DFT results

Compound & Case & Theory & ¹⁴N isotropic hyperfine coupling constant [MHz] & b(¹⁴N) in A∥ = a + 2b [MHz] & ¹⁴N nuclear quadrupole coupling constant [MHz] & Asymmetry parameter of the electric-field-gradient (EFG) tensor & Voronoi spin population of the atom [electrons] & s-orbital spin population in the atom's PAW sphere [electrons] \\
\hline
beta-Si$_3$N$_4$ & C$_\text{Si}$-C$_\text{N}$ complex, charge +2, spin 1/2, on the N site with 3 Si at a mean 1.73 Å, about Cs symmetry, nucleus: N with 1 C at 1.36 Å and 2 Si at 1.80 to 1.86 Å, 2.4 Å from the atom with the most spin, mean of 2 alike & hybrid DFT (HSE06) & 11.3 & 1.25 & 2.45 & 0.34 & 0.023 & 0.004 \\